{"compound": "amorphous SiO2 surface bearing 4.1 OH groups per nm²", "system": "reaction Mo(CO)6 → Mo(CO)5* + CO at a full inhibitor layer of CF3COOH (bound by CF3COOH + OH* → C2O2F3* + H2O; 3.4 per nm²), 1.45 nm² slab cell, gas phase at 10 Pa", "method": "transition-state theory on optB88-vdW//r2SCAN+rVV10", "remark": "not checked against measurements; an unconfirmed saddle; one patch of a glass that a learned potential made; the slab has a lower form; with estimated vibrations", "log10 of the rate constant of the reaction from the adsorbed state in s⁻¹ (250 °C)": -3.2}
{"compound": "amorphous Al2O3 surface bearing 7.2 OH groups per nm²", "system": "reaction O-H* + Ru(C6H6)(chd) → O-Ru(chd)(C6H6·H)* (Ru(C6H6)(chd) = (benzene)(1,3-cyclohexadiene)ruthenium), 1.11 nm² slab cell, gas phase at 10 Pa", "method": "transition-state theory on optB88-vdW//r2SCAN+rVV10", "remark": "r2SCAN+rVV10 missed its lab check on sticking probabilities; a lower path may exist; includes a surface proton's move; one patch of a glass that a learned potential made; the slab has a lower form; with estimated vibrations", "log10 of the rate constant of the reaction from the adsorbed state in s⁻¹ (250 °C)": -6.6}